First-principles data

| crystal | space group | system | theory | remark | result |
|---|---|---|---|---|---|
| amorphous mixed oxide of indium, gallium and zinc in the atomic proportions 1:1:4 | - | O atom (bonded to 4 Zn; 3.03 Å from the defect) at an O vacancy holding two H (charge +2; as one H on metal and a hydroxyl; the missing O was bonded to 1 In and 3 Zn; nearest metals Zn at 1.9 Å, Zn at 2.0 Å, Zn at 2.4 Å, In at 2.6 Å and Ga at 3.1 Å) | HSE06 on r2SCAN geometries | such values missed their lab check; a learned potential made the glass | electric quadrupole coupling constant C_Q of the O-17 nucleus -1.96 MHz |
| CO(ads) on bare β-phase Si3N4(0001) | - | undissociated, 0.67 molecules/nm² | rev-vdW-DF2//r2SCAN+rVV10 | not checked against measurements; the surface is metastable, as it has a lower form | energy of adsorption, negative when adsorption is favorable -1.91 eV |
| intermediate species in the vapor-phase ligand exchange of NbF5 with Al(CH3)2Cl producing NbClF4 and Al(CH3)2F | - | spin multiplicity 1, containing both the breaking and the forming bonds | ωB97X-D3(BJ) | - | Al-F bond distance (bond that forms during the reaction) 1.84 Å; MBO(Al–F) for the bond formed during the reaction 0.53 |
| InGaZnO4 | P2/m | (Zn_Ga–Ga_Zn) defect complex, cation-ordered cell, minimum-energy defect configuration for every charge state | HSE06 | the supercell may bias an open shell's anisotropy; its two charges lie on unlike sites or axes; not checked against measurements | (+1/0) charge transition level above the VBM at -1.5% hydrostatic volume change 0.184 eV; (+1/0) charge transition level above the VBM at +1.5% hydrostatic volume change 0.305 eV; CTL (+1/0) referenced to the valence band edge, -2% in-plane biaxial strain on (001) 0.372 eV; CTL (+1/0) referenced to the valence band edge, +2% in-plane biaxial strain on (001) 0.165 eV; ε(+1/0) − E_VBM under [100] uniaxial stress at -1% strain 0.239 eV; ε(+1/0) − E_VBM under [100] uniaxial stress at +1% strain 0.246 eV |
| gaseous Y(NH2)2 | - | name: diamidoyttrium | B2GP-PLYP-D3(BJ)//ωB97X-D3(BJ) | not checked against measurements | vertical IP 5.57 eV; adiabatic ionisation energy 5.51 eV; electron affinity (vertical) 0.68 eV; EA (adiabatic) 0.75 eV; vertical detachment energy of the anion 0.73 eV |
| [Ta(C4H4O6)(OH)3(H2O)] in aqueous solution | - | distorted octahedral, singlet, ligand bound by 1 alcohol O and 1 carboxyl O, protonated at alcohol O and carboxyl O; ligand, in any protonation state: L-tartrate | B3LYP-D4/C-PCM with no outer waters | - | bond length from Ta to the ligand's alcohol O 1.961 Å; tantalum–carboxyl oxygen bond length 2.131 Å; min. bond length (Ta-OH) 1.916 Å; maximum Ta–OH bond distance 1.926 Å; Ta–OH₂ distance 2.278 Å |
| gas-phase reaction SnEtCl3 → SnCl3 + Et | - | - | r2SCAN-D4//PBE0-D3(BJ) | - | enthalpy of bond dissociation at 298 K 240.5 kJ/mol |
| adsorbed AlCl2F on Al/Ir-terminated IrAl(110) | - | - | rev-vdW-DF2 | - | adsorption zero-point energy difference, adsorbed minus free state 0.02 eV; net Bader charge of the adsorbate -0.12 e; Δφ on adsorption at 1.02 nm² per adsorbate 0.59 eV; wavenumber of the stiffest harmonic adsorbate mode 555 cm-1 |
| an isolated pair of neutral Li and Ga atoms | - | lowest electronic state found, relative to the separate atoms | scalar-relativistic PBE0 | not checked against measurements | interaction energy at a separation of 0.07 Å 11313.6 eV; interaction energy at a separation of 0.1 Å 6624.9 eV; interaction energy at a separation of 0.125 Å 4620.7 eV; interaction energy at a separation of 0.15 Å 3365.8 eV; interaction energy at a separation of 0.2 Å 1924.1 eV; interaction energy at a separation of 0.25 Å 1181.0 eV |
| AlN(10-10), with one NH2 on each top Al and one H on each top N | - | band of the antisymmetric C-H stretch of CH3 bonded to N (the lower in wavenumber of 2 such; one mode per cell) at the reacting site after the step N-H* + Hf(NEtMe)4 → N-Hf(NEtMe)3* + HNEtMe, 0.9 nm² cell | rev-vdW-DF2 | the product may have lower forms | average length of the stretching bonds 1.111 Å |
| dissociative ionization of gaseous YCl2I into YCl2 + I⁺ + 2 e⁻ by electron impact | - | - | r2SCAN-D4//ωB97X-D3(BJ) | not checked against measurements; includes a large, rough spin-orbit shift | thermochemical threshold at 0 K 14.26 eV |
| surface dissociation step C2H2(ad) → 2 CH(ad) on CoSi(100), Co/Si termination | - | - | optB88-vdW//rev-vdW-DF2 | not checked against measurements | surface reaction energy ΔE, each adsorbate in its own cell 0.03 eV |